Calculated properties

According to RPBE, a periodically ordered alloy containing 1 As_Si per 8 Si lattice sites in elemental silicon (#227) (neutral Si7As cell of symmetry P-43m, in tension along [111], other stresses relaxed) (remark: not checked against measurements; earlier instabilities weren't tested) has an ideal tensile strength σ_ideal at the first Cauchy stress maximum of 12.6 GPa, an engineering strain corresponding to the ideal tensile strength of 20 % and a solute-induced relative change in the host's ideal strength in tension of -31.3 %.
According to PBEsol, cubic boron monoarsenide (#216) (in tension along [100], other stresses relaxed) (remark: the same calculation in r2SCAN missed its lab check) has an ideal tensile strength σ_ideal at the first Cauchy stress maximum of 50.8 GPa.